Simulation summary

Task: estimate the r2SCAN meta-GGA result for Cd_{Ag} in cubic CrAg3Se4 [P-43m] (sublattice concentration 1/12).
Answer: unit-cell parameter a 6.229 angstrom, average distance from the impurity site to the 4 nearest atoms 2.637 angstrom and change in average atomic volume 0.917 %

Task: estimate the TASK result for monoclinic SrCO3 [P21/m].
Answer: mh* (harmonic average over directions) 2.180 m₀

Task: estimate the HSE06 hybrid DFT result for a neutral As-on-Ir antisite (site 2 of 3) in La2Ir4CuAs3 [P-4m2] (40-atom cell).
Answer: electronic density of states near the Fermi level (within about 0.4 eV) 0.287 states/eV per atom

Task: estimate the BEEF-vdW result for v_{S}^0 in a sheet of In2S2Se (35-atom supercell) (remark: doubtful).
Answer: vacuum work function 5.43 eV

Q: What does SevenNet-l3i5 (machine-learned potential) give for tetragonal Ti2CoCu(110) [P4mm] (film 8.6 angstroms in thickness)?
A: The surface energy per unit area is 1.61 J m⁻².

Q: What does GGA-PBEsol give for Ta3Nb3In2 [I4mm]?
A: The mean atomic volume is 18.4 A^3/atom.

Task: estimate the SOGGA11 result for monoclinic Ti6In6PN2 [C2/m] (remark: doubtful: it includes the strain energy of another functional's geometry).
Answer: enthalpy of mixing ΔH_mix from the R-3m end members Ti2In2N and Ti2In2P 22.13 meV per atom

Task: estimate the PET-OMat-S (machine-learned potential) result for Pd_{Ir} in orthorhombic IrCo5Al2 [Amm2] (sublattice concentration 1/4).
Answer: energy of substitution -0.01 eV